RPA+ on HSE06's orbitals gives interstitial K diffusion in 3C-carborundum (q=+1, unpaired electrons: 2) (remark: If the spin changes on the way, to 0 unpaired electrons, the barrier in r2SCAN could be as low as 1.42 eV; If the spin changes on the way, to 0 unpaired electrons, the barrier in HSE06 could be as low as 1.24 eV; The program warned of gap_may_close; this method missed its lab check) a migration barrier (in all three dimensions) of 1.60 eV. r²SCAN predicts that interstitial Ar diffusion in ordered crystalline indium gallium zinc oxide (q=0) has a migration barrier (along [0 1 0]) of 0.68 eV, a upper bound on the migration barrier (within the (0 0 1) plane) of 1.34 eV and a upper bound on the migration barrier (in all three dimensions) of 3.37 eV. RPA+ on HSE06's orbitals predicts that interstitial Ni diffusion in GaN (gallium mononitride) (q=+2, unpaired electrons: 2) (remark: In earlier runs, with structures that HSE06 relaxed itself, its barrier was 1.68 eV, so r2SCAN's may not suit this or the later methods; this method missed its lab check) has a migration barrier (within the (0 0 1) plane) of 1.74 eV. RPA+ on r²SCAN's orbitals gives interstitial Hf diffusion in AlN (aluminium nitride) (q=+2) (remark: this method missed its lab check) a migration barrier (within the (0 0 1) plane) of 2.28 eV. RPA+ on r²SCAN's orbitals predicts that Vac_{O} migration in monoclinic hafnium(IV) oxide (q=+2) (remark: not checked against measurements) has a migration barrier (one hop, over the second shortest distance, 2.57 Å) of 0.37 eV. r²SCAN predicts that Mn migration by the interstitial mechanism in ZnSe (F-43m) (zinc-blende, charge +2, unpaired electrons: 5) has a migration barrier (in all three dimensions) of 0.69 eV. RPA+ on HSE06's orbitals predicts that interstitial F diffusion in AlAs (aluminium arsenide) (q=-1) (remark: not checked against measurements) has a migration barrier (in all three dimensions) of 1.40 eV. r²SCAN gives In migration by the interstitial mechanism in YOF (R-3m) (rhombohedral, charge +3) (remark: r2SCAN's barrier changed by +0.36 eV from the smaller supercell to the larger, so it may not be converged in the cell's size; In r2SCAN the search met a form with two or more host atoms on other elements' sites, 3.2 eV under the path's top; The lowest form's or the saddle's largest moves, in the smaller cell and then in HSE06, add up to over 0.8 Å, so HSE06's value is less sure) a migration barrier (within the (0 0 1) plane) of 3.51 eV and a upper bound on the migration barrier (in all three dimensions) of 3.96 eV. HSE gives Vac_{Al}-mediated Sn_{Al} diffusion in corundum aluminum(III) oxide (q=-2) (remark: 1 of the search's elastic bands or relaxations gave no result, which could hide a lower path; this method missed its lab check) a migration barrier (within the (0 0 1) plane) of 2.36 eV. HSE gives Ag migration by the interstitial mechanism in TiO2 (rutile, charge +2, unpaired electrons: 1) (remark: The test that the top is a first-order saddle didn't settle; this method missed its lab check) a migration barrier (along [0 0 1]) of 0.54 eV. RPA+ on r²SCAN's orbitals predicts that Y migration by the vacancy mechanism in Y2O3 (bixbyite, charge -3) (remark: not checked against measurements) has a migration barrier (one hop, over the second shortest distance, 3.53 Å) of 2.97 eV. RPA+ on r²SCAN's orbitals gives interstitial N diffusion in β-gallium sesquioxide (q=+3) (remark: this method missed its lab check) a migration barrier (along [0 1 0]) of 0.64 eV. RPA+ on HSE06's orbitals gives Au migration by the interstitial mechanism in ZnS (zinc-blende, charge +1) (remark: this method missed its lab check) a migration barrier (in all three dimensions) of 0.64 eV. HSE predicts that Mg migration by the interstitial mechanism in BN (P63/mmc) (hexagonal, charge +2) has a migration barrier (within the (0 0 1) plane) of 0.84 eV. r²SCAN predicts that Vac_{Zr}-mediated Ti_{Zr} diffusion in monoclinic zirconium(IV) oxide (q=-4) has a migration barrier (along [0 0 1]) of 2.28 eV, a top of the highest hop in which the guest moves of 2.28 eV, a upper bound on the migration barrier (within the (1 0 0) plane) of 2.46 eV and a upper bound on the migration barrier (in all three dimensions) of 3.77 eV. RPA+ on r²SCAN's orbitals predicts that interstitial S diffusion in α-quartz germanium(IV) oxide (q=+2) (remark: this method missed its lab check) has a migration barrier (in all three dimensions) of 1.18 eV. HSE06 on a learned potential's paths predicts that O migration by the vacancy mechanism in Lu2O3 (Ia-3) (charge: -2, path: the easiest) has a migration barrier of 1.05 eV. CCSD(T) embedded in RPA+ predicts that interstitial K diffusion in orthorhombic disilicon dinitride oxide (q=+1) (remark: this method missed its lab check) has a migration barrier (along [0 0 1]) of 0.92 eV. RPA+ on r²SCAN's orbitals predicts that interstitial Cu diffusion in ordered ferroelectric Hf0.5Zr0.5O2 (q=+2, unpaired electrons: 1) (remark: this method missed its lab check) has a migration barrier (along [1 0 0]) of 1.92 eV. r²SCAN predicts that Y migration by the vacancy mechanism in Sc2O3 (Ia-3) (bixbyite, on Sc's site, paired with a vacancy of Sc, charge -3) has a migration barrier (along [1 1 -1]) of 2.66 eV, a top of the highest hop in which the guest moves of 2.58 eV and a upper bound on the migration barrier (in all three dimensions) of 2.76 eV. r²SCAN on a learned potential's paths gives Va_{V} migration in V2C (vanadium hemicarbide) (P-3m1, #164) (path: the easiest) a migration barrier of 2.12 eV. RPA+ on r²SCAN's orbitals gives interstitial H diffusion in rutile tin(IV) oxide (q=+1) (remark: this method missed its lab check) a migration barrier (along [0 0 1]) of 0.84 eV. r²SCAN predicts that Sn migration by the interstitial mechanism in ZnO (wurtzite, charge +4) (remark: r2SCAN's barrier changed by +0.32 eV from the smaller supercell to the larger, so it may not be converged in the cell's size; In r2SCAN another form that isn't compact lies up to 0.3 eV below the one that the barrier counts from; this method missed its lab check) has a migration barrier (within the (0 0 1) plane) of 1.64 eV. r²SCAN on a learned potential's paths gives Vac_{O} migration in Ti4SrBa3O12 (I4mm, #107) (ion charge: -2, path: the easiest) a migration barrier of 0.81 eV.